Simulation summary

According to DFT-PBEsol, the (1 1 0) surface plane of Hf2Pt2AlSb in I-42d (8.8 Å film) has a surface formation energy of 2.0 J m⁻².

At the DFT-HSE06 level, a Ca_Y center in YB4 in P4/mbm (1 in 8) shows a density of states within about 0.4 eV of the Fermi energy of 0.103 states/eV per atom.

At the PBE0 level, a Cl_I center in LaFBrI in R3m (1 in 7) shows a calculated largest gap near EF of 4.970 eV and a calculated energy gap between occupied and unoccupied states of 4.970 eV.

According to DFT-r2SCAN, a substitutional vanadium impurity at the Cu site in chalcopyrite CuGaSe2 (1 in 10) has a net magnetic moment of the simulation cell (spin only) of 3.926 Bohr magnetons and a largest on-site spin moment of 2.785 Bohr magnetons.

At the DFT (LDA) level, a Bi_Te center (site 2 of 3) in a sheet of Hf2TaS3Te3 (1 in 9) shows a density of states within about 0.4 eV of the Fermi energy of 0.415 states/eV per atom.

At the DFT-HSE06 level, a neutral Mg_Cu center in MgCuSb in Cmc21 (24-atom cell, from the pure elements) (remark: doubtful: it includes the strain energy of another functional's geometry) shows a formation energy of 0.8 eV.

At the DFT-r2SCAN level, the (11-20) surface of Zr4GeC2S in P-6m2 (5.0 Å film) shows a calculated band gap of 0.0 eV.

According to EV93, the (1 0 1) surface plane of Tl2SeCl2Br4 in I4/m (17.4 Å film) has a calculated direct gap Eg,dir of 2.156 eV.